DFT results

Q: What does PBEsol ΔSCF on r²SCAN+rVV10 geometries give for a Xe atom (no bond to the surface) of reacted XeF2 (split into Xe (with no bond to the surface) and 2 × F (on Si)) on bare Si0.5Ge0.5(100), with buckled dimers (p(2×2)) (coverage 0.82 per nm²) (remark: its lab check passed, but had no case like this; one random arrangement of the alloy; other products may be lower)?
A: The core-level Xe 3d5/2 binding energy (from the vacuum level of the adsorbate-free surface, calibrated to one measured line) is 675.15 eV.

Q: What does RPBE ΔSCF on r²SCAN+rVV10 geometries give for a Xe atom (bonded to Pd of the surface) of reacted XeF2 (split into Xe (on Pd) and 2 × F (on Pd)) on clean Pd(111) (coverage 0.95 per nm²) (remark: its lab check passed, but had no case like this; other products may be lower)?
A: The core-level Xe 3d5/2 binding energy (from the Fermi level, calibrated to one measured line) is 669.67 eV.